{"compound": "AlN", "system": "+2% [11-20] uniaxial strain", "method": "GGA-PBEsol", "me* [m0]": 0.29}
{"compound": "Li5NaSb2", "space_group": "P3m1", "method": "GGA-PBE", "me* [m0]": 0.32}